DFT results

Compound & System & Theory & Remark & Result \\
\hline
the reaction Ru(Me-amd)2(CO)2* → Ru(CH3NC(CH3)NCH2)(Me-amd)(CO)2* + H* on Ru(0001) precovered with 5.7 NH per nm² & 1.59 nm² cell, Me-amd: N,N'-dimethylacetamidinate & harmonic transition-state theory on r2SCAN+rVV10//rev-vdW-DF2 & the same calculation in rev-vdW-DF2 missed its lab check on clean surfaces' barriers; may be too fast, as any rise to the separated fragments isn't counted & base-10 logarithm of the forward reaction rate constant in s⁻¹ at 200 °C 9.5; base-10 logarithm of the forward reaction rate constant in s⁻¹ at 300 °C 10.1; base-10 logarithm of the forward reaction rate constant in s⁻¹ at 400 °C 10.6; log10(reaction probability per collision from the gas) at 300 °C, site blocking by the layer ignored 0.0 \\
reaction Ir(MeCp)(chd)* → Ir(MeCp)* + chd* on Ir(211) precovered with 5.5 H per nm² & 1.82 nm² cell, chd: 1,3-cyclohexadiene & harmonic transition-state theory on optB88-vdW//rev-vdW-DF2 & the same calculation in rev-vdW-DF2 missed its lab check on clean surfaces' barriers; an adsorbate's ring lies on the surface, and has nearly left its metal; may be too fast, as any rise to the separated fragments isn't counted & base-10 logarithm of the forward reaction rate constant in s⁻¹ at 200 °C 9.0; base-10 logarithm of the forward reaction rate constant in s⁻¹ at 300 °C 9.7; base-10 logarithm of the forward reaction rate constant in s⁻¹ at 400 °C 10.1 \\
reaction Ru(acac)2(CO)2* + H* → Ru(acac)(CO)2* + Hacac* on Al-terminated RuAl(100) precovered with 11.2 H per nm² & 1.61 nm² cell, Hacac: acetylacetone (enol), acac: acetylacetonate & harmonic transition-state theory on optB88-vdW//rev-vdW-DF2 & the same calculation in rev-vdW-DF2 missed its lab check on clean surfaces' barriers; the barrier may be too low, as DFT didn't follow the whole path; DFT didn't follow the whole path; may be too fast, as any rise to the separated fragments isn't counted & log10 k$_{fwd}$ (s⁻¹ per site, unit coverages) at 200 °C -11.3; log10 k$_{fwd}$ (s⁻¹ per site, unit coverages) at 300 °C -7.0; log10 k$_{fwd}$ (s⁻¹ per site, unit coverages) at 400 °C -3.9 \\
reaction TiCpCl3* → TiCl3* + (Cp)* on Al-terminated Al3Ti(110) precovered with 7.1 CH3 per nm² & periodic surface cell of 1.4 square nanometres & harmonic transition-state theory on rev-vdW-DF2 & this method missed its lab check on clean surfaces' barriers; an adsorbed state may be short-lived; the layer has a lower arrangement that the search missed; the program warned about an electronic state; the layer rearranges into a lower form than its reference; the search may have missed a lower arrangement of the layer; the layer is metastable; only an estimate, as no saddle converged; may be too fast, as any rise to the separated fragments isn't counted & base-10 logarithm of the forward reaction rate constant in s⁻¹ at 200 °C -24.0; base-10 logarithm of the forward reaction rate constant in s⁻¹ at 300 °C -17.4; base-10 logarithm of the forward reaction rate constant in s⁻¹ at 400 °C -12.9 \\
reaction Ni(acac)2* + H* → Ni(acac)* + Hacac* on Al/Ni-terminated NiAl(110) precovered with 11.0 H per nm² & 1.64 nm² cell, Hacac: acetylacetone (enol), acac: acetylacetonate & harmonic transition-state theory on optB88-vdW//rev-vdW-DF2 & the same calculation in rev-vdW-DF2 missed its lab check on clean surfaces' barriers; a lower path, on which other bonds change too, may exist; only an estimate, as no saddle converged; may be too fast, as any rise to the separated fragments isn't counted & log10 k$_{fwd}$ (s⁻¹ per site, unit coverages) at 200 °C 3.6; log10 k$_{fwd}$ (s⁻¹ per site, unit coverages) at 300 °C 5.5; log10 k$_{fwd}$ (s⁻¹ per site, unit coverages) at 400 °C 6.8 \\
reaction Hf(CH$_{3}$O)* + H* → Hf* + CH$_{3}$OH* on Si-terminated HfSi(210) (axes b < c < a) & - & harmonic transition-state theory on rev-vdW-DF2 & this method missed its lab check on barriers; the saddle is only one stage's, and another may be higher; the barrier may be too low, as DFT didn't follow the whole path; DFT didn't follow the whole path & log10 k$_{fwd}$ (s⁻¹ per site, unit coverages) at 200 °C -12.5; log10 k$_{fwd}$ (s⁻¹ per site, unit coverages) at 300 °C -7.9; log10 k$_{fwd}$ (s⁻¹ per site, unit coverages) at 400 °C -4.7; 300 °C reverse rate constant per site at unit coverages, log10(k/s⁻¹) 6.8 \\
acac loss from adsorbed SiIOC(CH$_{3}$)(CHC(CH$_{3}$)(O)), giving acac* + SiI*, on Co/Si-terminated CoSi$_{2}$(110) & acac: acetylacetonate & harmonic transition-state theory on rev-vdW-DF2 & this method missed its lab check on barriers; the saddle has no imaginary mode on a rigid slab; the surface itself rearranges; the barrier may be too low, as DFT didn't follow the whole path & base-10 logarithm of the forward reaction rate constant in s⁻¹ at 200 °C 8.5; base-10 logarithm of the forward reaction rate constant in s⁻¹ at 300 °C 9.2; base-10 logarithm of the forward reaction rate constant in s⁻¹ at 400 °C 9.7; 300 °C reverse rate constant per site at unit coverages, log10(k/s⁻¹) 7.0 \\
reaction Zr(CH3)2(Cp)* → Zr(CH3)(Cp)* + CH3* on Al-terminated D023-ZrAl3(110) & - & harmonic transition-state theory on r2SCAN+rVV10//rev-vdW-DF2 & the same calculation in rev-vdW-DF2 missed its lab check on barriers & base-10 logarithm of the forward reaction rate constant in s⁻¹ at 200 °C 9.6; base-10 logarithm of the forward reaction rate constant in s⁻¹ at 300 °C 10.2; base-10 logarithm of the forward reaction rate constant in s⁻¹ at 400 °C 10.6; 300 °C reverse rate constant per site at unit coverages, log10(k/s⁻¹) 6.4 \\